formula & space group & system & method & remark & result & experiment \\
\hline
MgCdZn$_2$O$_4$ & P3m1, trigonal & m/n superlattice, m = 1, n = 1 & SevenNet-0 (machine-learned potential) & - & modulus of rigidity (Hill average) 31.64 GPa; aggregate Young's modulus Y (VRH) 86.86 GPa; elastic constant C$_{11}$ 156.2 GPa; elastic constant C$_{12}$ 90.13 GPa; elastic constant C$_{13}$ 86.96 GPa; elastic constant C$_{33}$ 185.1 GPa & - \\
Na$_6$ZnAl$_2$ & C2/m, monoclinic & - & DFT-r2SCAN & doubtful: it includes the strain energy of another functional's geometry & ΔH$_f$ 0.09 eV/atom & - \\
ZrTe2 & - & sheet, two layers, parallel, Te over a deeper Te & PBE+D3(BJ) & - & lattice parameter a 3.881 Å; ⟨d$_{NN}$⟩ 2.891 Å; thickness between the outermost atoms 10.27 Å; vertical separation of the two layer centers 6.603 Å & - \\
Ni$_2$SbAs & P$\bar{6}$m2, hexagonal & - & PET-OMat-S (machine-learned potential) & - & elastic constant C$_{44}$ 40.80 GPa; highest phonon frequency at q = 0 for the cell used in the calculation 270.1 1/cm & - \\
PdPtGeSi & Pm & 1 + 1 superlattice & DFT-PBEsol & doubtful: it includes the strain energy of another functional's geometry & ΔH$_f$ -0.58 eV/atom & - \\
In$_2$B$_2$N$_2$SbAs & R3m, rhombohedral & m/n superlattice, m = 2, n = 2 & DFT-PBEsol & - & V/N 15.9 Å³/atom & - \\
Mo2 S1 Se2 Te1 & R3m, #160 & 2 + 2 superlattice & DFT (LDA) & - & theoretical energy gap 0.00 eV & - \\
Hf$_2$WMoSi$_4$ & Pmm2, orthorhombic & - & PET-MAD-S 1.6 (machine-learned potential) & - & bulk elastic modulus 163 GPa & - \\
CsSnI$_2$Br perovskite & P4/mmm, tetragonal & - & PET-OMat-S (machine-learned potential) & - & V/N 46.9 Å³/atom & - \\
Zr3O & P6322 & - & DFT-PBEsol & - & ΔH$_f$ -1.49 eV/atom & - \\
Sn$_2$Si$_3$Ge$_3$ & Pm, monoclinic & m/n superlattice, m = 1, n = 1 & GFN1-xTB (tight binding) & - & bulk elastic modulus 74 GPa & - \\
face-centered cubic Sr & - & - & DFT-PBEsol & - & ρ$_{calc}$ 2.807 g/cm^3; ⟨d$_{NN}$⟩ 4.185 Å; lattice parameter a 5.919 Å; Sr–neighbour distance averaged over the 12 closest atoms 4.185 Å & density 2.6 g/cm³ (α (fcc)), a = 6.087 Å (cubic) \\
Zn$_2$STe & P$\bar{4}$m2, tetragonal & - & DFT-PBE & - & ρ$_{calc}$ 4.897 g/cm^3; ⟨d$_{NN}$⟩ 2.473 Å; lattice parameter a 4.122 Å; unit-cell parameter c 5.797 Å; Te–neighbour distance averaged over the 4 closest atoms 2.625 Å & - \\
InGaSeTe & - & nanosheet & PBE+D4 & doubtful & electron affinity χ 3.69 eV & - \\
CoNiSi$_4$ & P4/mmm, tetragonal & m/n superlattice, m = 1, n = 1 & DFT (LDA) & - & density of electronic states g(E) within roughly 0.4 eV on either side of the Fermi level 0.189 states/eV per atom & - \\
Zn$_2$PI & - & nanosheet & GLLB-SC & - & theoretical E$_g$^dir 2.316 eV & - \\
SbGaSe$_2$S & - & nanosheet, bilayer, 180° twist, Se on top of Sb & PET-MAD-S 1.6+D3(BJ) (machine-learned potential) & - & adhesion energy between the two layers 0.375 J m-2 & - \\
MoS$_2$ & - & nanosheet & DFT (LDA) & doubtful: it includes the strain energy of another functional's geometry & ΔH$_f$ -1.05 eV/atom & - \\
MnCdAsI & P3m1, trigonal & - & DFT-PBEsol & doubtful: it includes the strain energy of another functional's geometry & ΔH$_f$ -0.08 eV/atom & - \\
PtClBr & - & sheet & DFT (LDA) & doubtful & workfunction 5.49 eV & - \\
TiMoSe2S2 & P-6m2 & 2 + 2 superlattice & DFT-PBE & - & density of electronic states g(E) within roughly 0.4 eV on either side of the Fermi level 0.270 states/eV per atom & - \\
TaNbAsP & Pm, monoclinic & m/n superlattice, m = 2, n = 2 & DFT-PBE & - & ρ$_{calc}$ 9.392 g/cm^3; ⟨d$_{NN}$⟩ 2.558 Å; lattice parameter a 6.829 Å; b 3.399 Å; unit-cell parameter c 12.06 Å; lattice parameter β (conventional cell) 106.3 deg & - \\
BiSbSTe2 & - & sheet, two layers, parallel, Te over S & r2SCAN+D3(BJ) & doubtful & ionization potential 6.20 eV & - \\
CrPCl & - & nanosheet, 2L, θ = 180°, P atop P & DFT-HSE06 & doubtful & electron affinity χ 6.18 eV & - \\
MnNF & Cmmm, orthorhombic & - & DFT-HSE06 & - & net spin moment 1.00 μB per atom & - \\
Mg$_2$Zn$_2$S$_3$Se & Cm, monoclinic & m/n superlattice, m = 4, n = 4 & DFT-r2SCAN & - & V/N 21.8 Å³/atom & - \\
Ga$_3$AlN$_2$SbP & Cm, monoclinic & m/n superlattice, m = 1, n = 1 & MACE-MPA-0 (machine-learned potential) & - & bulk elastic modulus 47 GPa & - \\
HfSeTe & - & nanosheet, bilayer, parallel stacking, Te over Te & PBE+D3(BJ) & - & lattice parameter a 3.805 Å; ⟨d$_{NN}$⟩ 2.735 Å; thickness between the outermost atoms 9.768 Å; vertical separation of the two layer centers 6.395 Å & - \\
Ta$_2$SnPbS$_4$ & P$\bar{3}$m1, trigonal & m/n superlattice, m = 1, n = 1 & RPBE & doubtful: it includes the strain energy of another functional's geometry & ΔH$_f$ -0.74 eV/atom & - \\
Ga$_4$N$_2$AsP & Pm, monoclinic & m/n superlattice, m = 1, n = 1 & optB88-vdW & - & theoretical energy gap 0.00 eV & - \\
Sc$_2$TaNbO$_8$ & Cmmm, orthorhombic & m/n superlattice, m = 2, n = 2 & PBE0 & - & theoretical energy gap 4.48 eV & - \\
In$_2$AlAs$_3$ & P3m1, trigonal & - & revPBE & doubtful: it includes the strain energy of another functional's geometry & ΔH$_f$ -0.29 eV/atom & - \\